Calculated properties

1. Ru(0001) (clean surface), Ru atom (in C12H13Ru; bonded to 8 C, and to 3 Ru of the surface) of reacted (benzene)(1,3-cyclohexadiene)ruthenium (split into C12H13Ru (on Ru) and H (on Ru)), coverage 0.99 per nm²: RPBE ΔSCF on r2SCAN+rVV10 geometries (remark: its lab check passed, but had no case like this; other products may be lower; less sure for a transition metal in a compound) Fermi-referenced Ru 3d5/2 XPS binding energy calibrated to a single measured peak 280.09 eV, ΔBE(Ru 3d5/2) vs. the substrate peak 0.09 eV